DFT results

formula	system	functional	remark	core-level Hf 4f7/2 binding-energy shift (relative to the substrate's own line) [eV]
bare monoclinic-phase HfO2 (001) substrate	surface Hf atom (bonded to 6 O, and to F of the adsorbate; 1.1 Å below the adsorbate-free surface's top heavy atom) beside intact adsorbed SiF4, adsorbed at a surface density of 0.95 × 10¹⁴ per cm²	HSE06 ΔSCF on r²SCAN+rVV10 geometries	its lab check passed, but had no case like this; the surface is metastable, as it has a lower form; at best metastable, as a reacted form is lower; a bond of the surface opens; less sure for a transition metal in a compound	0.29